GGA-PBEsol gives cubic CaS (calcium sulfide) (Fm-3m) (lattice parameters set to SrS values) a relative permittivity εr (electronic contribution, averaged over directions) of 4.889, an orientationally averaged refractive index in the long-wavelength limit of 2.211 and a double refraction (ne − no) of 0.000.